crystal & space group & theory & remark & excess enthalpy over a mechanical mixture of I$\bar{4}$2d In$_2$PSb and I$\bar{4}$2d Ga$_2$PSb [meV per atom] \\
\hline
monoclinic ordered In$_{0.5}$Ga$_{0.5}$P$_{0.5}$Sb$_{0.5}$ & No. 9 & LDA & - & 6.915 \\
In3GaP2Sb2 & C2 & SCAN & doubtful: it includes the strain energy of another functional's geometry & 7.810 \\